First-principles data

* FeSn2 in I4/mcm: GGA-PBEsol phonon-limited resistivity at 300 K along the best direction 32.32 μΩ cm, size of the mean spin polarisation of a current that phonons alone scatter 0.00 %, largest spin polarisation along any direction of a current that phonons alone scatter 0.00 %